First-principles data

Calculations on Pt(111) on LiCl(110) (rock salt structure) with r2SCAN+rVV10 yield a vertical distance across the interface of 2.55 angstrom. Calculations on an Ir(001) coating on LiYF4(112) with r2SCAN+rVV10 yield a vertical distance across the interface of 2.11 angstrom. With r2SCAN+rVV10, we obtain for an Os(0001) coating on KCl(001) a vertical distance across the interface of 2.59 angstrom. With r2SCAN+rVV10, we obtain for a Pd(001) coating on TiC(001) a vertical distance across the interface of 2.09 angstrom. Calculations on a Pd(001) coating on Mo2N(001) with r2SCAN+rVV10 yield a vertical distance across the interface of 2.10 angstrom. With r2SCAN+rVV10, we obtain for a Fe(110) coating on HfC(110) a vertical distance across the interface of 1.90 angstrom. Calculations on a Cr(110) coating on polar orthorhombic hafnia-type ZrO2(100) with r2SCAN+rVV10 yield a vertical distance across the interface of 1.53 angstrom. Calculations on Mo(110) on MgO(110) (rock salt structure) with r2SCAN+rVV10 yield a vertical distance across the interface of 2.27 angstrom. Calculations on a Cd(0001) coating on α-silicon nitride-type Si3N4(0001) with r2SCAN+rVV10 yield a vertical distance across the interface of 2.92 angstrom. With r2SCAN+rVV10, we obtain for a Cu(111) coating on CaTiO3(001) a vertical distance across the interface of 1.98 angstrom. With r2SCAN+rVV10, we obtain for a W(110) coating on MoO2(010) a vertical distance across the interface of 1.39 angstrom. With r2SCAN+rVV10, we obtain for a Rh(111) coating on diamond-type C(001) a vertical distance across the interface of 1.95 angstrom. With r2SCAN+rVV10, we obtain for an Ag(111) coating on ZnO(10−10) a vertical distance across the interface of 2.28 angstrom. With r2SCAN+rVV10, we obtain for Rh(001) on BN(110) (zinc blende structure) a vertical distance across the interface of 1.86 angstrom. With r2SCAN+rVV10, we obtain for a CuAu(101) coating on diamond-type C(001) a vertical distance across the interface of 1.94 angstrom. With r2SCAN+rVV10, we obtain for a Pt(111) coating on rock salt-type TaN(001) a vertical distance across the interface of 2.16 angstrom. With r2SCAN+rVV10, we obtain for an Ir(001) coating on anatase-type TiO2(101) a vertical distance across the interface of 1.55 angstrom. Calculations on Ni(001) on Ti-ended Ti2AlN(0001) (211 MAX structure) with r2SCAN+rVV10 yield a vertical distance across the interface of 1.97 angstrom. Calculations on a Pt3Sn(111) coating on Si2N2O(010) with r2SCAN+rVV10 yield a vertical distance across the interface of 2.02 angstrom. With r2SCAN+rVV10, we obtain for a Pb(001) coating on AlN(10−10) a vertical distance across the interface of 2.47 angstrom. Calculations on an Al(001) coating on diamond-type C(111) with r2SCAN+rVV10 yield a vertical distance across the interface of 1.80 angstrom. With r2SCAN+rVV10, we obtain for Zn(0001) on AlN(11−20) (wurtzite structure) a vertical distance across the interface of 2.17 angstrom. With r2SCAN+rVV10, we obtain for a Sn(100) coating on ZnF2(100) a vertical distance across the interface of 2.89 angstrom. With r2SCAN+rVV10, we obtain for a Rh(111) coating on Sn-terminated SrSnO3(010) a vertical distance across the interface of 1.83 angstrom. With r2SCAN+rVV10, we obtain for a CuPd(110) coating on NiSi(011) a vertical distance across the interface of 1.60 angstrom. With r2SCAN+rVV10, we obtain for W(110) on PdCoO2(01−12) (delafossite structure) a vertical distance across the interface of 1.68 angstrom. Calculations on a Cd(0001) coating on layered boron nitride-type BN(0001) with r2SCAN+rVV10 yield a vertical distance across the interface of 3.63 angstrom. With r2SCAN+rVV10, we obtain for a Co(0001) coating on diamond-type C(111) a vertical distance across the interface of 1.95 angstrom. Calculations on a Na(110) coating on YF3(010) with r2SCAN+rVV10 yield a vertical distance across the interface of 2.23 angstrom. Calculations on Ir(001) on Li2SiO3(100) (lithium metasilicate structure) with r2SCAN+rVV10 yield a vertical distance across the interface of 2.22 angstrom. Calculations on Ag(111) on LiTaO3(11−20) (lithium niobate structure) with r2SCAN+rVV10 yield a vertical distance across the interface of 2.15 angstrom. With r2SCAN+rVV10, we obtain for an Al(111) coating on NiSi(210) a vertical distance across the interface of 1.80 angstrom.